Simulation summary

Within r2SCAN+rVV10, Li (110)/rock salt-structured ZrN (001) is found to have a W_sep of 1.60 J/m^2, a metal–substrate work of adhesion Wa (not exceeding 2σ_metal) of 1.10 J/m^2, a wetting angle of 0 degrees and an interfacial distance of 2.29 Å.

Within r2SCAN+rVV10, a film of LaOBr (001) (P4/nmm) on BaWO₄ (001) (I4₁/a) is found to have a W_sep of 0.42 J/m^2, a shortest film–substrate distance of 3.08 Å and an interface dipole Δ of 0.24 eV.

Within r2SCAN+rVV10, a film of ScAuSn (110) (F-43m) on BAs (110) (F-43m) is found to have a W_sep of 1.69 J/m^2, a shortest film–substrate distance of 2.41 Å and an interface dipole Δ of -0.80 eV.

a film of Nb₂C (100) (Pnma) on SmRh (100) (Pm-3m) was studied in r2SCAN+rVV10, where its W_sep equals 4.79 J/m^2, its shortest film–substrate distance equals 2.09 Å and its junction contact potential equals -0.62 eV.